Formula & Symmetry & System & Theory & Remark & Result & lab value \\
\hline
W2CoNi & C2/m & (010) surface, 6.9 Å film & DFT-PBEsol & doubtful & density of states within about 0.2 eV of the Fermi level 1.109 states/eV per atom; spin polarisation near the Fermi level -2.79 %; largest spin moment on one atom 0.907 μB & - \\
As3 In4 N1 & #38 & neutral v$_{As}$ center (site 2 of 2), cell size N$_{atoms}$ = 32 & r2SCAN+D4 & - & density of states within about 0.4 eV of the Fermi level 0.097 states/eV per atom & - \\
Co1 Si1 Ta4 & #124 & (101) surface, film thickness 5.8 Å & DFT-r2SCAN & - & work function 4.22 eV & - \\
Ba2AuO2I & R-3m & (11-20) surface, 4.3 Å film & DFT-HSE06 & - & electron affinity 1.12 eV & - \\
stannite-type Cu$_{2}$CdSnTe$_{4}$ & - & - & DFT-r2SCAN & - & lattice constant a 6.258 Å; lattice constant c 12.36 Å & a = 6.198, c = 12.256 Å (stannite, 300 K) \\
In2 Sb2 Se1 Te5 & #8 & neutral v$_{Te}$ center (site 3 of 5), cell size N$_{atoms}$ = 30 & r2SCAN+D3(BJ) & doubtful: the average over energy may be far from the value at the Fermi level itself, and can even change the other way & density of states within about 0.4 eV of the Fermi level 0.155 states/eV per atom & - \\
Ta4Pt4Al3In & P-43m & - & DFT-HSE06 & - & bulk modulus 190 GPa & - \\
Pt1 Se5 Ta1 & #63 & - & HSE06+D3(BJ) & - & density of states within about 0.4 eV of the Fermi level 0.184 states/eV per atom & - \\
Ge1 Mg2 Se4 & #121 & (101) surface, film thickness 5.2 Å & DFT-HSE06 & - & mean distance to the nearest neighbour 2.406 Å; distance between the film's outermost nuclei 3.542 Å; shortest distance between two atoms 2.364 Å & - \\
Ir5 Mn1 & - & thin (010)-oriented layer, thickness ≈ 11 Å & DFT-r2SCAN & - & net moment 0.42 μB/atom & - \\
O4 Pt1 Sn1 & #12 & 2D sheet, 1 ML & rVV10 & - & mean electron mass 0.69 m_e & - \\
La2AlSi & Amm2 & - & r2SCAN+SOC & - & density of states within about 0.2 eV of the Fermi level 0.858 states/eV per atom; mean Fermi velocity 2.648 10⁵ m/s & - \\